DFT results

r2SCAN+rVV10 predicts that Sr<sub>4</sub>RhCuZn<sub>2</sub> (space group No. 187) has a spectral reflectance R(λ) at 450 nm of 53 %, a spectral reflectance R(λ) at 550 nm of 56 %, a spectral reflectance R(λ) at 633 nm of 59 % and a spectral reflectance R(λ) at 650 nm of 61 %.
DFT-r2SCAN gives InGa2Sn4 (space group Cmmm) a N_5s(E<sub>F</sub>) of In in states/(eV·In atom) of 0.14, a N_5p(E<sub>F</sub>) of In in states/(eV·In atom) of 0.25, a N_4s(E<sub>F</sub>) of Ga in states/(eV·Ga atom) of 0.066, a N_4p(E<sub>F</sub>) of Ga in states/(eV·Ga atom) of 0.31, a N_5s(E<sub>F</sub>) of Sn in states/(eV·Sn atom) of 0.069 and a N_5p(E<sub>F</sub>) of Sn in states/(eV·Sn atom) of 0.46.
r2SCAN+rVV10 gives Ni(H<sub>2</sub>PO<sub>2</sub>)<sub>2</sub>·6H<sub>2</sub>O (space group No. 15) an E(VB) − E(VB−1) in the spin channel of the valence-band maximum of 0.00 eV and an energy offset to the valence-band maximum of the other spin channel of 0.28 eV.
r2SCAN+rVV10 gives BaAgNbSe4 (space group P21/m) a Nb–Se nearest-neighbor distance of 2.39 angstrom, an Ag–Se nearest-neighbor distance of 2.61 angstrom and a Ba–Se nearest-neighbor distance of 3.26 angstrom.
DFT-r2SCAN gives SrPdGeSi<sub>2</sub> (space group No. 107) a Pd 4d electron count per atom (filled states) of 9.3, a centroid of the occupied Pd 4d PDOS (E<sub>F</sub> = 0) of -4.28 eV, a Ge 4s electron count per atom (filled states) of 1.5, a centroid of the occupied Ge 4s PDOS (E<sub>F</sub> = 0) of -8.71 eV, a Ge 4p electron count per atom (filled states) of 3.0 and a centroid of the occupied Ge 4p PDOS (E<sub>F</sub> = 0) of -3.48 eV.
r2SCAN+rVV10 predicts that In3AsSe2S (space group Pmn21) has a ⟨V<sub>Bader</sub>⟩(In) of 21.3 Å^3, a ⟨V<sub>Bader</sub>⟩(As) of 31.7 Å^3, a ⟨V<sub>Bader</sub>⟩(Se) of 35.9 Å^3 and a ⟨V<sub>Bader</sub>⟩(S) of 31.5 Å^3.
DFT-r2SCAN predicts that Mn<sub>2</sub>FeB<sub>2</sub> (space group No. 65) has an interband contribution to ε<sub>2</sub> at 3 eV of 12 and an interband contribution to ε<sub>2</sub> at 5 eV of 9.1.
DFT-HSE06 gives TlNdP<sub>4</sub>O<sub>12</sub> (space group No. 14) (remark: 4f levels left out) a calculated minimum direct band gap of 6.80 eV.